First-principles data

1. Cd3GaSr [I4mm, #107]: GGA-PBEsol volume per atom 24.2 Å³ per atom
2. AlPS2Se2 [P1, #1]: r²SCAN hole conductivity effective mass (directional harmonic mean) 0.955 m₀, G_Hill 16.45 GPa, aggregate Young's modulus Y (VRH) 40.35 GPa, Voigt-Reuss-Hill Poisson ratio ν_VRH 0.226, longitudinal sound speed in the polycrystalline material 3.855 km s⁻¹
3. Ag7Cu [Fmmm]: SCAN+rVV10 (remark: doubtful: it includes the strain energy of another functional's geometry) formation energy 0.05 eV/atom
4. RuTiV2 [Immm, #71]: PET-MAD-S 1.6 (machine-learned potential) volume per atom 14.1 Å³ per atom
5. Cs2F5MoO [I4mm, #107], under biaxial strain of -3.6% in the (001) plane, other dimensions fixed: PET-OMat-S+D3(BJ) (machine-learned potential) (remark: without LO-TO splitting) top zone-centre optical mode 848 1/cm
6. Ti4AgAl3 [Pmmm]: DFT-LDA theoretical E_gap 0.00 eV
7. Sc6IrRuPt4 [C2/m]: PET-OMAD-S (machine-learned potential) volume per atom 16.8 Å³ per atom
8. AsBi2Sc4Te [Cmmm, #65]: GGA-PBEsol formation energy -1.02 eV/atom
9. FeSbY3 [Pm-3m, #221]: HSEsol (remark: without LO-TO splitting) top zone-centre optical mode 162 1/cm
10. In3GaP2As2 [Amm2]: r²SCAN (remark: without LO-TO splitting) top zone-centre optical mode 328 1/cm
11. AlCsH6LiRb [P3m1, #156]: GGA-PBEsol hole conductivity effective mass (directional harmonic mean) 0.967 m₀, G_Hill 13.49 GPa, aggregate Young's modulus Y (VRH) 32.94 GPa, maximum phonon frequency at Γ (simulation cell) 1438 1/cm, enthalpy of mixing ΔH_mix from the P-3m1 end members Rb2LiAlH6 and Cs2LiAlH6 2.922 meV per atom, Voigt-Reuss-Hill Poisson ratio ν_VRH 0.220
12. MgSe [R3m, #160]: r²SCAN volume per atom 26.2 Å³ per atom